First-principles data

4H-SiC, Ti-N pair (Ti_Si–N_i), 4H polytype, charge 0, spin 1/2, on the quasi-cubic site of Si, about Cs symmetry, nucleus: N with 1 C at 1.34 Å, 1 Si at 1.67 Å and 1 Ti at 1.92 Å, part of the defect and with the most spin / r2SCAN on HSE06 geometries (remark: the sign means little, as η is near 1) / ¹⁴N nuclear quadrupole coupling constant 1.82 MHz
amorphous InGaZnO4, reaction In-O + H2S → In-SH + H-O of one molecule with one In-O bond, at one 2.13 Å bond picked as typical, with the attacked In bonded to 6 O, and the leaving O to 1 Ga and 2 In at angles of 98° and 136° to the bond / rev-vdW-DF2 on r2SCAN+rVV10 geometries (remark: the same calculation in r2SCAN+rVV10 missed its lab check on reaction energies; a learned potential made the glass; other bonds change too; the search is unsure in glasses with a metal; the molecule falls apart with no barrier) / ΔrE relative to the infinitely separated molecule and glass, negative if exoergic 1.95 eV
activated complex for carbon diffusion into the aluminum-terminated (100) face of NiAl, C areal density 1.5 × 10¹⁴ cm⁻², lowest-energy subsurface site no deeper than 2.15 Å ↔ lowest-energy site at 2.15–4.3 Å depth / rev-vdW-DF2 / maximum host-atom displacement Δr_max 0.48 Å / deformation energy E_def of the host lattice 1.18 eV
cubic ordered Ga0.25Al0.75P (P-43m, no. 215), Ag dopant on a Ga site, ordered phase of the alloy / DD-RSH-CAM / dNN(Ag–P) at q = +1 2.51 Å / off-center distance of the Ag dopant, charge state +1 0.01 Å / dNN(Ag–P) at q = 0 2.46 Å / off-center distance of the Ag dopant, charge state 0 0.08 Å / dNN(Ag–P) at q = -2 2.48 Å / off-center distance of the Ag dopant, charge state -2 0.01 Å
bixbyite In2O3, Al-Mo pair (Al_In–Mo_In), ground-state configuration in each charge state / DD-r2SCAN (remark: not checked against measurements) / ΔV_rel (q = +1, EF = EV) -14.8 Å3 / Ω_rel for q = +1 with EF at the conduction-band minimum -9.1 Å3
hydrogen-terminated Ge(001)-2×1 surface, reaction Ga(CH3)3(g) + H* → Ga(CH3)2* + CH4(g) (exchange with a surface group; the two bonds swap partners) at a surface Sn atom next to Ge, A = 2.56 nm² per surface cell / r2SCAN+rVV10 (remark: not checked against measurements) / E_ads before reaction (negative = bound) -0.56 eV / overall reaction energy, from separated reactants to separated products -1.28 eV / product-complex energy relative to the separated reactants (products adsorbed, not yet desorbed) -1.43 eV / E_des of the gaseous product 0.15 eV
H2O* → OH* + H* on Ru(0001) precovered with 2.0 CH2CHCHCH2/nm², in-plane cell area 1.02 nm² / harmonic transition-state theory on rev-vdW-DF2 (remark: this method missed its lab check on clean surfaces' barriers) / log₁₀ of the forward rate constant kf (s⁻¹) at 200 °C 7.7 / log₁₀ of the forward rate constant kf (s⁻¹) at 300 °C 8.6 / log₁₀ of the forward rate constant kf (s⁻¹) at 400 °C 9.1 / log10 of the reverse reaction rate per site in s⁻¹ at unit coverages and 300 °C 3.4
ZnF2(110) with one added ZnF2 unit, ligand transfer F* + SiCl4 → Cl* + SiFCl3, which hands Cl to the added Zn atom (originally bonded to 5 F), surface area of 1.65 nm² per cell / r2SCAN+rVV10 (remark: not checked against measurements) / E_ads before reaction (negative = bound) -0.81 eV / final-state energy before desorption, relative to the separated reactants -1.39 eV / net reaction energy including product desorption, relative to the separated reactants, for the lowest-energy surface form found -0.95 eV